DFT results

According to DD-PBE0 on HSE06 geometries, Ti_La in hexagonal La2O3 (charge +2, spin 1/2, about Cs symmetry, nucleus: La with 7 O at 2.33 to 2.76 Å, 2.76 Å from the atom with the most spin, mean of 2 alike) has a net spin on the atom (in its Voronoi cell) of -0.004 electrons.

At the HSE06 level, the Ti_Hf-B_Si associate in hafnon (HfSiO4) (charge 0, spin 1/2, about Cs symmetry, nucleus: Ti with 8 O at 1.98 to 2.28 Å, part of the defect, 2.03 Å from the atom with the most spin) (remark: a lower, rearranged state exists) shows a net spin on the atom (in its Voronoi cell) of -0.033 electrons, a net s spin on the atom (in its PAW sphere) of -0.002 electrons, a net p spin on the atom (in its PAW sphere) of -0.003 electrons and a net d spin on the atom (in its PAW sphere) of -0.034 electrons.

According to HSE06, Pd_Si in 4H-SiC (4H polytype, charge -2, spin 1, on the hexagonal site of Si, about C3v symmetry, nucleus: Si with 4 C at 1.83 to 1.90 Å, 3.07 Å from the atom with the most spin, mean of 6 alike) (remark: the ground state is unsure) has a net spin on the atom (in its Voronoi cell) of 0.024 electrons, a net p spin on the atom (in its PAW sphere) of -0.002 electrons and a net d spin on the atom (in its PAW sphere) of 0.010 electrons.

At the r2SCAN on HSE06 geometries level, Be on C's site next to N on C's site in C (Fd-3m) (charge +1, spin 1, about C3v symmetry, nucleus: C with 4 C at 1.54 Å, 3.8 Å from the atom with the most spin, mean of 6 alike) shows a net spin on the atom (in its Voronoi cell) of 0.010 electrons.

According to DD-PBE0 on HSE06 geometries, the Y_Hf-F_O associate in ordered Hf0.5Zr0.5O2 (Pc, #7) (polar orthorhombic phase, Hf and Zr in alternate (001) planes, charge -1, spin 1/2, on the O site with 1 Hf and 2 Zr at a mean 2.11 Å, about C1 symmetry, nucleus: Hf with 7 O at 2.05 to 2.25 Å, 3.23 Å from the atom with the most spin) (remark: this charge is never the stable one) has a net spin on the atom (in its Voronoi cell) of 0.088 electrons.

According to HSE06, Sn on Al's site in wurtzite AlN (P63mc) (charge 0, spin 1/2, about Cs symmetry, nucleus: Sn with 4 N at 2.10 to 2.16 Å, part of the defect and with the most spin) (remark: this charge is never the stable one) has a net spin on the atom (in its Voronoi cell) of 0.263 electrons, a net s spin on the atom (in its PAW sphere) of 0.216 electrons, a net p spin on the atom (in its PAW sphere) of 0.017 electrons, a net d spin on the atom (in its PAW sphere) of 0.014 electrons and a net f spin on the atom (in its PAW sphere) of 0.024 electrons.

According to HSE06, Y_Ge in α-quartz GeO2 (P3121, #152) (charge 0, spin 1/2, about C1 symmetry, nucleus: Y with 6 O at 2.04 to 3.05 Å, part of the defect, 2.48 Å from the atom with the most spin) (remark: a lower, rearranged state exists) has a net spin on the atom (in its Voronoi cell) of -0.007 electrons, a net s spin on the atom (in its PAW sphere) of -0.001 electrons, a net p spin on the atom (in its PAW sphere) of -0.003 electrons and a net d spin on the atom (in its PAW sphere) of -0.008 electrons.

At the DD-PBE0 on HSE06 geometries level, Ga on Si's site next to Ge on Si's site in α-quartz SiO2 (P3221) (charge 0, spin 1/2, about C1 symmetry, nucleus: Si with 4 O at 1.60 to 1.62 Å, 3.97 Å from the atom with the most spin) (remark: HSE06, which gave the structure, may spread the hole too far) shows a net spin on the atom (in its Voronoi cell) of 0.000 electrons.